At the HSE06 hybrid DFT level, a (110)-oriented film of Co2Ni2Pt (ca. 7 Å thick, in the ordered crystal's own setting, outermost Pt sites occupied by Pd) (remark: doubtful: the cells may be in different spin or electronic states, so their differences needn't come from the stated change) shows a work function Φ of 4.28 eV.
At the GGA-PBEsol level, the (11-20) surface of Mn2ZnC (R-3m) (5.6 Å film) shows a work function Φ of 4.08 eV.
At the r2SCAN+SOC level, the BaGe3Pd (100) surface (I4mm) (9.1 Å thin film) shows a work function Φ of 3.69 eV.
At the MS0 level, the S3Sr4 (10-11) surface (R-3m) (3.6 Å thin film) shows a work function Φ of 2.70 eV.
According to HSE06 hybrid DFT, a (11-20)-oriented film of Al2MgPt4Y (thickness ≈ 9 Å, indices referred to the ordered cell) has a work function Φ of 4.37 eV.
According to r2SCAN+D4, the (001) surface of Ag4Cu3 (C2/m) (7.5 Å film) has a work function Φ of 4.04 eV.
At the r2SCAN meta-GGA level, the La2NiSn4 (110) surface (Amm2) (8.0 Å thin film) shows a work function Φ of 3.56 eV.
At the r2SCAN meta-GGA level, the (100) surface of Cu3In (I4/mmm) (5.7 Å film) shows a work function Φ of 4.45 eV.
According to HISS+SOC, the HfNb2Si2 (100) surface (P4/mbm) (10.2 Å thin film) has a work function Φ of 4.05 eV.
At the vdW-DF3-opt1 level, the (110) surface of V3AsN (Cmcm) (11.7 Å film) shows a work function Φ of 4.07 eV.
At the HSE06 hybrid DFT level, the CaGe2LaNi4 (11-20) surface (P-6m2) (10.2 Å thin film) shows a work function Φ of 3.51 eV.
At the GGA-PBEsol level, a (101)-oriented film of AgTiZr (≈10 Å thick, Ag → Li substitution at the outermost Ag sites) shows a work function Φ of 3.33 eV.
At the r2SCAN meta-GGA level, the (10-10) surface of CoAuCuSn3 (P-3m1) (3.5 Å film) shows a work function Φ of 4.53 eV.
According to GGA-PBEsol, the Ag4Au (10-11) surface (R-3m) (9.9 Å thin film) has a work function Φ of 4.48 eV.
At the DFT-LDA level, the HfIrMnRh (110) surface (F-43m) (8.9 Å thin film) shows a work function Φ of 4.40 eV.
At the HSE06 hybrid DFT level, the AlSr6Zn5 (100) surface (Cmmm) (8.1 Å thin film) shows a work function Φ of 2.79 eV.